ωB97M-V//ωB97X-D3(BJ) run on gaseous CoCp(CO)(CNMe), name: carbonyl(cyclopentadienyl)(methyl isocyanide)cobalt (remark: spin-contaminated) finished: Co 3d weight in the excess-electron MO of the relaxed anion = 66 %, C 2p weight in the excess-electron MO of the relaxed anion = 19 %, C 2s weight in the excess-electron MO of the relaxed anion = 10 %, rms radius of the anion orbital holding the extra electron after geometry relaxation = 1.5 angstrom